Simulation summary

| Formula | Case | Theory | Remark | Result |
|---|---|---|---|---|
| SiHCH3(ads) on NbSi2(10-12) with Si termination | - | optB88-vdW//rev-vdW-DF2 | the same calculation in rev-vdW-DF2 missed its lab check | formation energy E_f with respect to gaseous CH4, SiH4 and H2 -0.56 eV |
| O_i in amorphous InGaZnO4 with a low mass density of 4.75 g/cm³ | at a site where it rests at charge 0 as a peroxide ion, with O bonded to Zn at 1.96 Å, Ga at 2.13 Å, and O bonded to Zn at 2.02 Å, In at 2.16 Å, Fermi level at the conduction band minimum, against ½O2 | HSE06 | a learned potential made the glass; not checked against measurements, and a related check on crystals missed; one site in one model | E^f (q = 0) 0.89 eV; E^f (q = -2) -1.02 eV |
| AlH(N(CH3)3) on the Al/Rh termination of RhAl(110) | - | optB88-vdW//rev-vdW-DF2 | the same calculation in rev-vdW-DF2 missed its lab check | formation energy relative to Al(s), CH4(g), NH3(g) and H2(g) 0.23 eV |
| surface-bound SiH2CH3 on (10-11)-oriented hexagonal MoSi2 with silicon termination | - | rev-vdW-DF2 | this method missed its lab check; some starts fell apart, so it may be short-lived | formation energy E_f with respect to gaseous CH4, SiH4 and H2 -0.65 eV |
| CH2CN adsorbed on the Al/Co termination of CoAl(110) | - | r2SCAN+rVV10//rev-vdW-DF2 | the same calculation in rev-vdW-DF2 missed its lab check; the slab's lower magnetic state isn't used | formation energy E_f with respect to gaseous CH4, NH3 and H2 2.64 eV |
| SiClF adspecies on the Si termination of C54 TiSi2(111) | - | rev-vdW-DF2 | this method missed its lab check | E_f (vs. HF(g), SiH4(g), HCl(g), H2(g)) -2.45 eV |
| MoO(acac)2(OH) adsorbed on Mo(110) | acac: acetylacetonate | RPBE//rev-vdW-DF2 | the same calculation in rev-vdW-DF2 missed its lab check; some starts fell apart, so it may be short-lived | formation energy relative to Mo(s), CH4(g), H2O(g) and H2(g) 10.09 eV |
| Mo(HCl)NCl2 adsorbed on Mo/N-terminated β-Mo2N(001) | - | rev-vdW-DF2 | this method missed its lab check; a bond is so stretched that an adsorbate may be little more than its pieces | formation energy relative to Mo(s), HCl(g), NH3(g) and H2(g) -3.41 eV |
| H adatom on acetylacetonate-covered Ru(0001) (2.5 ligands nm⁻²) | 1.59 nm² cell, acac: acetylacetonate | optB88-vdW//rev-vdW-DF2 | the same calculation in rev-vdW-DF2 missed its lab check on clean surfaces | formation energy relative to H2(g) -0.58 eV |
| N_O in amorphous In-Ga-Zn-O (In:Ga:Zn = 10:1:1) | O site with original O–In bond lengths of 2.11, 2.18, 2.20 and 2.44 Å, E_F at the CBM, referenced to ½N2 and ½O2 | HISS | a learned potential made the glass; not checked against measurements, and a related check on crystals missed; one site in one model | E^f (q = +1) 5.04 eV; E^f (q = -1) 4.05 eV |
| CH2C(CH2)NCHCH adsorbed on Ni/Si-terminated NiSi(010) (axes b < a < c) | - | rev-vdW-DF2 | this method missed its lab check | formation energy E_f with respect to gaseous CH4, NH3 and H2 4.12 eV |
| CH3CH2CH2CH2 adsorbed on the Al/Ir termination of IrAl(110) | - | rev-vdW-DF2 | this method missed its lab check | reaction energy of formation from gaseous CH4 and gaseous H2 2.03 eV |
| CH3CH2CH(ads) on NiSi2(111) with Si termination | - | r2SCAN+rVV10//rev-vdW-DF2 | the same calculation in rev-vdW-DF2 missed its lab check | reaction energy of formation from gaseous CH4 and gaseous H2 2.45 eV |
| the Ir adatom on fcc Ir(100) | ideal cut | RPBE | not checked against measurements | formation energy, with the bulk as the reference state 0.68 eV |
| Al(C2H5)3Cl(ads) on RuAl(100) with Al termination | - | RPBE//rev-vdW-DF2 | the same calculation in rev-vdW-DF2 missed its lab check; a pose with a barely broken bond is lower; some starts fell apart, so it may be short-lived | formation energy relative to Al(s), CH4(g), HCl(g) and H2(g) 3.01 eV |
| substitutional N on the O site in amorphous In-Ga-O (In:Ga = 1:5) | O site with original O–Ga bond lengths of 1.89, 1.93, 2.06 and 2.28 Å, E_F at the CBM, referenced to ½N2 and ½O2 | HSE06 (relaxed in HSE06) | a learned potential made the glass; not checked against measurements, and a related check on crystals missed; one site in one model | E^f (q = 0) 5.05 eV; E^f (q = -1) 3.63 eV |
| cyclo[CH2CH2CH2CHCHCH]* on Al-terminated Al3Ti(110) | - | optB88-vdW//rev-vdW-DF2 | the same calculation in rev-vdW-DF2 missed its lab check | reaction energy of formation from gaseous CH4 and gaseous H2 4.87 eV |
| F_O in amorphous In-Ga-Zn-O (In:Ga:Zn = 2:1:1) | E_F at CBM, vs. ½F2 and ½O2, original O-site coordination: 1 Ga (1.87 Å) + 2 In (2.10, 2.25 Å) | HISS | a learned potential made the glass; not checked against measurements; one site in one model | E^f (q = +1) -0.88 eV; E^f (q = -1) 0.70 eV |
| BOCH(CH2N(CH3)2)(CH3)(ad) on the nickel (111) crystal face | - | optB88-vdW//rev-vdW-DF2 | the same calculation in rev-vdW-DF2 missed its lab check | ΔE_form against gas-phase BH3, H2O, CH4, NH3 and H2 1.08 eV |
| a-Ga2O3:O_i | site hosting a peroxo group at defect charge 0, each O bound to two Ga (1.88, 2.08 Å for one and 1.88, 2.01 Å for the other), Fermi level at the bottom of the conduction band, with respect to 1/2 O2 | r2SCAN | a learned potential made the glass; not checked against measurements, and a related check on crystals missed; a single hole may be bound too weakly; one site in one model; a lower form of another sort isn't counted | E^f (q = -1) -0.45 eV |
| SiI3 bound to the Si-terminated (210) face of TiSi (unit cell with b < c < a) | - | rev-vdW-DF2 | this method missed its lab check; an adsorbate has partly split; some starts fell apart, so it may be short-lived | formation energy E_f with respect to gaseous HI, SiH4 and H2 -4.25 eV |
| interstitial O in amorphous In-Ga-Zn-O with an In:Ga:Zn atomic ratio of 2:1:2 | at a site where it rests at charge 0 as a peroxide ion, with O bonded to Ga at 1.88 Å, Zn at 2.01 Å, and O bonded to In at 2.12 Å, Zn at 2.16 Å, In at 2.50 Å, Fermi level at the conduction band minimum, against ½O2 | r2SCAN | a learned potential made the glass; not checked against measurements, and a related check on crystals missed; one site in one model | E^f (q = 0) 0.85 eV; E^f (q = -2) -0.57 eV |
| CH3CH(CH)NC(CH3)NCH(CH3)CH3 on Co(0001) | - | optB88-vdW//rev-vdW-DF2 | the same calculation in rev-vdW-DF2 missed its lab check | formation energy E_f with respect to gaseous CH4, NH3 and H2 6.12 eV |
| CC(O)CHC(C)O(ads) on O-precovered Rh(211) with an O areal density of 5.6 × 10^14 cm⁻² | cell cross-section 1.07 nm^2 | optB88-vdW//rev-vdW-DF2 | the same calculation in rev-vdW-DF2 missed its lab check on clean surfaces; the layer rearranges into a higher form than its reference, and a lower one may exist; the search may have missed a lower arrangement of the layer | formation energy E_f with respect to gaseous CH4, H2O and H2 7.43 eV; adsorption energy relative to that on the clean surface (positive = destabilized) 1.54 eV |